First-principles data

Compound, Space group, Method, Remark, Result
TbFe2B2, "I4/mmm, tetragonal", PBEsol, 4f moments left out, net magnetization 0.0 μB/atom
Heusler MgPd2In, -, r2SCAN, -, r2SCAN resistivity of a square wire of width 8 nm at 300 K 16.9 μΩ·cm